a learned potential, harmonic, on a structure that the potential relaxed and DFT didn't predicts that Na₄CaFe₃P₄O₁₆ (P-1) has a lowest Γ-point optical phonon frequency from a machine-learned potential (negative if imaginary) of 69 cm-1, a ML-potential frequency of the top Gamma-point phonon excluding the LO shift of 1143 cm-1, a lowest phonon frequency at cell-doubling wavevectors from a machine-learning potential (negative if imaginary) of -28 cm-1, a most negative phonon frequency (MLIP, 0 if no imaginary modes) of -28 cm-1 and a highest phonon wavenumber calculated with a machine-learning force field of 1165 cm-1.
a learned potential, harmonic, on a structure that the potential relaxed and DFT didn't predicts that GaFe₂Bi₃O₉ (Cc) has a lowest Γ-point optical phonon frequency from a machine-learned potential (negative if imaginary) of 55 cm-1, a ML-potential frequency of the top Gamma-point phonon excluding the LO shift of 703 cm-1, a lowest phonon frequency at cell-doubling wavevectors from a machine-learning potential (negative if imaginary) of 38 cm-1, a most negative phonon frequency (MLIP, 0 if no imaginary modes) of 0 cm-1, a highest phonon wavenumber calculated with a machine-learning force field of 703 cm-1 and a ⟨ωph⟩ (ML potential) of 307 cm-1.
a learned potential, harmonic, on a structure that the potential relaxed and DFT didn't gives TiWO5 (C2) a lowest Γ-point optical phonon frequency from a machine-learned potential (negative if imaginary) of 46 cm-1, a ML-potential frequency of the top Gamma-point phonon excluding the LO shift of 1040 cm-1, a lowest phonon frequency at cell-doubling wavevectors from a machine-learning potential (negative if imaginary) of -41 cm-1, a most negative phonon frequency (MLIP, 0 if no imaginary modes) of -41 cm-1 and a highest phonon wavenumber calculated with a machine-learning force field of 1115 cm-1.
a learned potential, harmonic, on a structure that the potential relaxed and DFT didn't gives HgTl₂S₂ (Pnnm) a lowest Γ-point optical phonon frequency from a machine-learned potential (negative if imaginary) of 13 cm-1, a ML-potential frequency of the top Gamma-point phonon excluding the LO shift of 357 cm-1, a lowest phonon frequency at cell-doubling wavevectors from a machine-learning potential (negative if imaginary) of 9 cm-1, a most negative phonon frequency (MLIP, 0 if no imaginary modes) of 0 cm-1, a highest phonon wavenumber calculated with a machine-learning force field of 377 cm-1 and a ⟨ωph⟩ (ML potential) of 121 cm-1.